Calculated properties

crystal  symmetry  method  remark  mean electron mass [electron masses]
trigonal Sn₂TiS₃Se₃  #156  r2SCAN+rVV10  -  0.91
K4Na2AsSb  P-6m2  DFT (LDA)  -  0.12
GaAl2BAs4  P3m1  DFT-PBEsol  doubtful: the gap is so narrow that the bands may be inverted  0.10
B7NP6  I-4m2  DFT-PBEsol  -  0.32
rhombohedral CaLaAsTe  #160  r2SCAN+D3(BJ)  -  0.36
cubic Cs₂OsZnC₆N₆  #225  DFT-r2SCAN  doubtful  1.67
Ti2Pt2GeSn  R3m  DFT (LDA)  -  0.55
tetragonal Ba₄CaSe₅  #139  rVV10  doubtful  0.42
Cs2K3LiF6  C2  DFT-r2SCAN  -  0.59
triclinic B₆AsP₃Sb₂  #1  r2SCAN+D3(BJ)-ATM  -  0.29
K2AlGaSe4  I-4  DFT-r2SCAN  -  0.31
trigonal Sn₂TeS₆  #162  HSE06+D3(BJ)  -  0.50
monoclinic BiSb₃Te₆  #6  r2SCAN+D3(BJ)  -  0.12
InGa3AlAs5  R3m  AK13  -  0.09
monoclinic Ba₂SrPbPt₂O₆  #8  BLYP  doubtful  0.40
rhombohedral CsLiH₂  #160  DFT-PBEsol  -  0.57